{"formula": "hexagonal RuTaGe", "sg": "P-6m2", "xc": "GAM", "ΔHf [eV atom⁻¹]": -0.4}
{"formula": "MgZrTiO5", "sg": "Cmc21", "case": "Nb substituting for Ti, 1 in 6", "xc": "HSE06", "remark": "doubtful", "net magnetic moment of the simulation cell (spin only) [Bohr magnetons]": 1}
{"formula": "rhombohedral NbLa6O12", "sg": "R-3", "xc": "PBEsol", "elastic stiffness coefficient c33 [GPa]": 229.5, "elastic stiffness coefficient c44 [GPa]": 47.08, "Poisson's ratio (Hill)": 0.330, "longitudinal acoustic velocity (polycrystalline average) [km s⁻¹]": 5.709, "shear sound speed (polycrystalline) [km s⁻¹]": 2.875, "elastic Debye temperature θD [K]": 383.5}
{"formula": "tetragonal WMoSr2O8", "sg": "I-4m2", "xc": "PBEsol", "ΔHf [eV atom⁻¹]": -2.6}
{"formula": "Sc4AsS3", "sg": "I4/mmm", "xc": "PET-OMAD-S (machine-learned potential)", "V/N [Å³ per atom]": 18}
{"formula": "rhombohedral SnPbSSe", "sg": "R3m", "xc": "PBE0", "calculated max. energy gap near EF [eV]": 0.623, "calculated HOMO-LUMO gap [eV]": 0.623}
{"formula": "cubic perovskite strontium metasilicate", "case": "gadolinium-for-strontium substitution (Gd_Sr), substitution level 1/8", "xc": "PBEsol", "calculated max. energy gap near EF [eV]": 2.724, "calculated HOMO-LUMO gap [eV]": 0.000}
{"formula": "Ti3Pd4", "sg": "R-3", "case": "neutral Ti-on-Pd antisite (14-fold site), 28-atom cell", "xc": "HSEsol", "DOS within ~0.4 eV of EF [states/eV per atom]": 0.650}
{"formula": "chalcopyrite zinc silicon nitride", "xc": "r2SCAN", "a-axis lattice constant [Å]": 4.440, "c-axis lattice parameter [Å]": 8.299}
{"formula": "monoclinic VZr2N2 (110) surface", "sg": "C2/m", "case": "8.2 Å thick film", "xc": "MACE-MPA-0 (machine-learned potential)", "surface energy γ [J/m^2]": 2.2}
{"formula": "rhombohedral Pt3Ti4", "sg": "R-3", "case": "neutral hydrogen interstitial (H_i), periodic cell with 28 atoms", "xc": "optPBE-vdW", "DOS within ~0.4 eV of EF [states/eV per atom]": 1.070}
{"formula": "monoclinic NbTaAsP", "sg": "Cc", "case": "lead-for-arsenic substitution (Pb_As) (site 1 of 2), substitution level 1/8", "xc": "HSE06", "energy of substitution [eV]": 3.6}
{"formula": "VRu2Zn", "sg": "Fm-3m", "case": "neutral Ru vacancy, 32-atom cell, from the pure elements", "xc": "r²SCAN+D3(BJ)-ATM", "defect formation energy [eV]": 2.0}
{"formula": "B2 NiMn", "sg": "Pm-3m", "case": "Au substituting for Ni, 1 in 16", "xc": "PBEsol", "energy of substitution [eV]": 0.6}
{"formula": "tetragonal Ru3NbGe2 (101) surface", "sg": "P4/mmm", "case": "8.6 Å thick film", "xc": "r2SCAN", "average nearest-neighbor distance ⟨dNN⟩ [Å]": 2.526, "slab thickness d between the centres of the outermost atoms [Å]": 7.607, "shortest interatomic contact [Å]": 2.466}
{"formula": "A15 triniobium tin", "sg": "Pm-3n", "case": "nickel-for-tin substitution (Ni_Sn), substitution level 1/8", "xc": "r2SCAN", "a-axis lattice constant [Å]": 5.276, "mean distance between the dopant and its 12 nearest neighbours [Å]": 2.874, "relative change in volume per atom [%]": -1.579}